Calculated properties

[r2SCAN meta-GGA] Sc11Os4 (Fm-3m, No. 225), (110) facet: specific surface energy = 1.6 J/m²